compound; symmetry; method; DOS within ~0.2 eV of EF [states/eV per atom]
tetragonal MgLaAgSi₂; I-4m2; mBEEF; 0.392